{"formula": "unmodified tantalum (110)", "case": "ordered monolayer of the amine C12H27N (R-NH2 → RNH2*, R = dodecyl)", "xc": "optB88-vdW on rev-vdW-DF2 geometries", "remark": "this kind of calculation missed its lab check", "packing density with the lowest energy per molecule among 3.72, 4.35 and 5.21 [molecules/nm²]": 3.72}
{"formula": "bare Ag(111)", "case": "ordered monolayer of the phosphonic acid C18H39O3P (R-PO(OH)2 → RPO3* + H2, R = octadecyl)", "xc": "r2SCAN+rVV10 on rev-vdW-DF2 geometries", "remark": "this kind of calculation missed its lab check", "packing density with the lowest energy per molecule among 3.47, 3.97 and 4.63 [molecules/nm²]": 3.47}
{"formula": "pristine (1-102) face of the α polymorph of Al2O3", "case": "ordered monolayer of the thiol C18H38S (R-SH → RS* + H*, R = octadecyl, H* on a surface anion)", "xc": "rev-vdW-DF2", "remark": "this kind of calculation missed its lab check", "more stable of the coverages 2.74 and 4.11 by energy per molecule [molecules/nm²]": 4.11}
{"formula": "unmodified aluminum (111)", "case": "ordered monolayer of the carboxylic acid C13H10O2 (R-COOH → RCOO* + ½ H2, R = biphenyl-4-yl)", "xc": "optB88-vdW on rev-vdW-DF2 geometries", "remark": "this kind of calculation missed its lab check", "packing density with the lowest energy per molecule among 3.63, 4.15 and 4.84 [molecules/nm²]": 4.84}
{"formula": "bare Pt(111)", "case": "ordered monolayer of the alcohol C8H18O (R-OH → RO* + ½ H2, R = octyl)", "xc": "optB88-vdW on rev-vdW-DF2 geometries", "remark": "this kind of calculation missed its lab check", "packing density with the lowest energy per molecule among 3.75, 4.28 and 5 [molecules/nm²]": 3.75}
{"formula": "bare (-111)-oriented monoclinic ZrO2 surface", "case": "ordered monolayer of the thiol C6H5F9S (R-SH → RS* + H*, R = 1H,1H,2H,2H-perfluorohexyl, H* on a surface anion)", "xc": "r2SCAN+rVV10 on rev-vdW-DF2 geometries", "remark": "this kind of calculation missed its lab check; at one density or more, protons moved, so the layer isn't quite the equation's product", "more stable of the coverages 2.25 and 3.38 by energy per molecule [molecules/nm²]": 2.25}
{"formula": "uncoated TiN(100) substrate", "case": "ordered monolayer of the carboxylic acid C8H8O2 (R-COOH → RCOO* + ½ H2, R = benzyl)", "xc": "rev-vdW-DF2", "remark": "this kind of calculation missed its lab check", "packing density with the lowest energy per molecule among 3.2, 3.74 and 4.48 [molecules/nm²]": 3.20}
{"formula": "bare Co(0001)", "case": "ordered monolayer of the thiol C6H5F9S (R-SH → RS* + ½ H2, R = 1H,1H,2H,2H-perfluorohexyl)", "xc": "optB88-vdW on rev-vdW-DF2 geometries", "remark": "this kind of calculation missed its lab check", "packing density with the lowest energy per molecule among 2.72, 3.17 and 3.81 [molecules/nm²]": 3.81}
{"formula": "Si(110), with one H on each top Si atom", "case": "ordered monolayer of the alkyne C10H18 (Si-H* + R-C≡CH → Si-CH=CHR*, R = octyl)", "xc": "optB88-vdW on rev-vdW-DF2 geometries", "remark": "this kind of calculation missed its lab check", "more stable of the coverages 3.19 and 4.79 by energy per molecule [molecules/nm²]": 3.19}
{"formula": "bare rutile GeO2(110)", "case": "ordered monolayer of the amine C8H19N (R-NH2 → RNH2*, R = octyl)", "xc": "optB88-vdW on rev-vdW-DF2 geometries", "remark": "this kind of calculation missed its lab check; sensitive to the slab's thickness; at one density or more, not every molecule is bonded to the surface", "packing density with the lowest energy per molecule among 2.8, 3.74 and 4.2 [molecules/nm²]": 2.80}
{"formula": "bare wurtzite ZnO(10-10)", "case": "ordered monolayer of the phosphonic acid C11H25O3P (R-PO(OH)2 → RPO3H* + H*, R = undecyl, H* on a surface anion)", "xc": "BEEF-vdW on rev-vdW-DF2 geometries", "remark": "this kind of calculation missed its lab check; at one density or more, a proton has passed between the heads, so the equation gives their average form; at one density or more, protons moved, so the layer isn't quite the equation's product", "packing density with the lowest energy per molecule among 2.39, 2.98 and 3.98 [molecules/nm²]": 2.39}
{"formula": "uncoated NiAl(110) substrate", "case": "ordered monolayer of the phosphonic acid C6H7O3P (R-PO(OH)2 → RPO3* + H2, R = phenyl)", "xc": "BEEF-vdW on rev-vdW-DF2 geometries", "remark": "this kind of calculation missed its lab check; at one density or more, the molecules pull a cation off the surface, and may etch it", "more stable of the coverages 3.46 and 4.33 by energy per molecule [molecules/nm²]": 3.46}
{"formula": "bare Cu(100)", "case": "ordered monolayer of the carboxylic acid C12H22O2 (R-COOH → RCOO* + ½ H2, R = undec-10-enyl)", "xc": "r2SCAN+rVV10 on rev-vdW-DF2 geometries", "remark": "this kind of calculation missed its lab check", "packing density with the lowest energy per molecule among 3.94, 4.51 and 5.26 [molecules/nm²]": 5.26}
{"formula": "bare rutile SnO2(110)", "case": "ordered monolayer of the sulfonic acid C18H38O3S (R-SO3H → RSO3* + H*, R = octadecyl, H* on a surface anion)", "xc": "optB88-vdW on rev-vdW-DF2 geometries", "remark": "this kind of calculation missed its lab check; sensitive to the slab's thickness; at one density or more, not every molecule is bonded to the surface", "packing density with the lowest energy per molecule among 2.33, 3.11 and 4.66 [molecules/nm²]": 2.33}
{"formula": "bare tetragonal SrTiO3(001), TiO2-ended", "case": "ordered monolayer of the thiol C12H26S (R-SH → RS* + H*, R = dodecyl, H* on a surface anion)", "xc": "r2SCAN+rVV10 on rev-vdW-DF2 geometries", "remark": "this kind of calculation missed its lab check; at one density or more, protons moved, so the layer isn't quite the equation's product", "more stable of the coverages 3.3 and 4.95 by energy per molecule [molecules/nm²]": 4.95}
{"formula": "bare Ru(10-10)", "case": "ordered monolayer of the carboxylic acid C13H26O2 (R-COOH → RCOO* + ½ H2, R = dodecyl)", "xc": "BEEF-vdW on rev-vdW-DF2 geometries", "remark": "this kind of calculation missed its lab check", "more stable of the coverages 3.49 and 4.36 by energy per molecule [molecules/nm²]": 4.36}